{"compound": "Y2AuGe", "space_group": "Amm2", "method": "PBEsol", "volume per atom [Å³ per atom]": 23.0}
{"compound": "BeCdP4Si2", "space_group": "I-42m", "method": "HSE06", "volume per atom [Å³ per atom]": 18.7}
{"compound": "Ag4AsF48Ta7", "space_group": "P1", "method": "r²SCAN+D4", "volume per atom [Å³ per atom]": 14.3}
{"compound": "N6TbTi4", "space_group": "C2/m", "method": "r2SCAN", "volume per atom [Å³ per atom]": 11.4}